Ba5YO6 in C2/m, (10-1) facet
functional: r²SCAN
γ_surf: 0.4 J/m2

Sb2S3 in R-3m, (0001) surface
functional: r²SCAN+rVV10
γ_surf: 0.1 J/m2

Tl2SiF6 in P63mc, (10-10) surface
functional: r²SCAN+rVV10
γ_surf: 0.3 J/m2

LuCuTe2 in P3m1, (01-12) surface
functional: r²SCAN
γ_surf: 0.3 J/m2

TaNbN2 in P-6, (10-12) surface
functional: r²SCAN
γ_surf: 2.5 J/m2

Mn2GeSi in P21, (10-2) facet
functional: r²SCAN
γ_surf: 1.3 J/m2

Ba2NiTeO6 in P-3m1, (10-12) facet
functional: r²SCAN+U
γ_surf: 1.0 J/m2

In8Sn2O15 in C2/c, (10-1) facet
functional: r²SCAN
γ_surf: 0.7 J/m2